Calculated properties

1. ZrSi2 (P6222): r²SCAN-L DOS within ~0.2 eV of EF 0.425 states/eV per atom
2. orthorhombic MoNbTe4 (#38): rev-vdW-DF2 DOS within ~0.2 eV of EF 0.622 states/eV per atom
3. orthorhombic Fe5Cr3 (#65), under biaxial strain of +2% in the (001) plane, other dimensions fixed: PBEsol (remark: doubtful) DOS within ~0.2 eV of EF 1.105 states/eV per atom, spin polarisation of the electronic states near the Fermi level -20.10 %, maximum spin magnetic moment on a single atom 1.178 Bohr magnetons, strain energy per atom 12.89 meV/atom, mean in-plane stress σ∥ (positive = tensile) 9.414 GPa
4. orthorhombic CoIr2Mo (#40): PBEsol DOS within ~0.2 eV of EF 0.780 states/eV per atom, maximum spin magnetic moment on a single atom 0.000 Bohr magnetons